Calculated properties

compound & space group & case & theory & remark & result \\
\hline
rutile SnO2 & P4_2/mnm & Cl at an interstitial site (Cl_i), minimum-energy geometry along the jump path & PBEsol & a rival form or path lies close; not checked against measurements & lowest principal value of the defect elastic dipole, q = +1, Fermi energy at the valence-band maximum (expansion positive) 9.5 eV; intermediate principal double-force moment of the defect (elastic dipole, positive = expansive), charge +1, Fermi level at the top of the valence band 22.8 eV; highest principal component of the elastic dipole tensor, P_max (charge state +1, Fermi level at the valence band maximum, positive for expansion of the host) 29.8 eV \\
CH3C(C)C(CH3)CHO adsorbed on Ru(10-15) & - & - & rev-vdW-DF2 & - & q_Bader(ads) -1.01 e; change in work function due to adsorption of one adsorbate per 1.35 nm² -0.38 eV; top harmonic vibrational frequency of the adsorbed species 3041 1/cm \\